Computed values

When MgRhP in P63/mmc is calculated with Meep, on r2SCAN+rVV10, the wire-grid polarisation extinction ratio for 365 nm light is 20.1 dB and the optical transmission through the wire-grid polarizer (WGP) at 365 nm is 64 %. We ran Meep, on r2SCAN on Sr3Ga in P63/m and found that its wire-grid polarisation extinction ratio for 365 nm light is 12.8 dB and its optical transmission through the wire-grid polarizer (WGP) at 365 nm is 56 %. We ran Meep, on r2SCAN on Ti3CO3 in P21/m and found that its wire-grid polarisation extinction ratio for 365 nm light is 9.9 dB and its optical transmission through the wire-grid polarizer (WGP) at 365 nm is 74 %. When Tl2Ru2O7 in Fd-3m is calculated with Meep, on r2SCAN with the gap of HSE06, the wire-grid polarisation extinction ratio for 365 nm light is 18.8 dB and the optical transmission through the wire-grid polarizer (WGP) at 365 nm is 68 %.